Simulation summary

formula; space group; case; functional; remark; spin polarisation near the Fermi level [%]
CaCo2O6; P-31m; uniaxial strain ε = +0.75% along [11-20]; HSE06; doubtful: the run may have ended in a false, metastable or unconverged electronic or spin state; -100
FePdPt2; P4/mmm; uniaxial strain ε = -0.75% along [110]; HSE06; doubtful; -32.05